Simulation summary

Compound, Space group, System, Theory, Remark, Result
WMo₃Ni₂Pt₂, #25, -, PET-OMat-S (machine-learned potential), -, Hill-averaged shear modulus GH 98.97 GPa; E_Hill 262.2 GPa
ordered W₀.₅Mo₀.₅N, #156, under +1.5% shear between [11̄00] and [112̄0], GGA-PBEsol, -, N(E) within ~0.4 eV of EF 0.383 states/eV per atom; strain-induced change in total energy 1.469 meV per atom; shear stress 3.149 GPa
alpha-Ga₄GeO₈, #12, "(010)-plane biaxial strain: +2%, cell clamped out of plane", PBE+D3, -, conduction-band effective mass 0.24 mₑ
LaBiAl₂O₆, #132, -, GGA-PBEsol, -, calculated bandgap 2.85 eV
CuVSSe, #25, -0.5% isotropic strain within the (001) plane, GGA-PBEsol, -, V/N 19.5 Å^3/atom
TiWMo₂Se₆Te₂, #8, +0.5% isotropic strain within the (100) plane, PBE+D3(BJ), -, N(E) within ~0.4 eV of EF 0.366 states/eV per atom; strain-induced change in total energy 0.468 meV per atom; average in-plane stress (tensile positive) 0.840 GPa
Co₂AgCu₂, #166, under +2.25% shear between [0001] and [11̄00], GGA-PBEsol, -, N(E) within ~0.2 eV of EF 0.557 states/eV per atom; near-EF spin polarization -45.38 %; maximum local spin moment 1.614 μ_B; strain-induced change in total energy 0.842 meV per atom; shear stress 0.968 GPa
LaAs3O9, C2221, -, r²SCAN, -, conduction-band effective mass 0.66 mₑ
C15 CaAl₂, #227, +1% isotropic strain within the (001) plane, PET-OMAD-S (machine-learned potential), -, strain-induced change in total energy 1.488 meV per atom; average in-plane stress (tensile positive) 1.120 GPa
MoSSe, #187, +1% isotropic strain within the (0001) plane, GFN1-xTB (tight binding), doubtful: it relaxed to a cell whose proportions differ from the given one's by over 8%, V/N 19.3 Å^3/atom
ordered Mg₀.₅Zn₀.₅O, #156, -, GGA-PBEsol, -, V/N 11.9 Å^3/atom
Ga₂AlAs₃, #156, +1.6% isotropic strain within the (0001) plane, r²SCAN, -, V/N 23.4 Å^3/atom